First-principles data

zinc-blende CdO
functional: WC
longitudinal sound velocity v$_{l}$ (polycrystalline): 4.516 km s⁻¹
isotropic aggregate V$_{S}$: 1.571 km s⁻¹
θ$_{D}$^el: 210.0 K
experiment: CdO (Fm-3m): Debye temperature = 450 K

GeSi$_{7}$(010) surface [Cmm2], 14.2 Å layer with hydrogen surface passivation
functional: DFT (LDA)
CBM depth below vacuum: 4.16 eV

GaAlP$_{2}$, slab cut parallel to the (11-20) plane, approximately 8 Å thick, {110} in cubic notation, with nitrogen replacing the outermost phosphorus
functional: DFT-PBEsol
ionisation energy: 4.96 eV

ScGa$_{3}$O$_{6}$ [R3]
functional: MACE-MPA-0 (machine-learned potential)
isotropic aggregate V$_{S}$: 3.582 km s⁻¹
θ$_{D}$^el: 538.0 K